DFT results

Calculations on oxygen impurity at the CSL Σ9 (221)[1-10] symmetric tilt boundary in fcc copper (one impurity atom per 0.77 nm²) with DFT (r2SCAN) (remark: not checked against measurements) yield a free-surface segregation energy from an interstitial site in bulk Cu (negative if bound) (solute at its most stable site on either fracture surface) of -2.15 eV.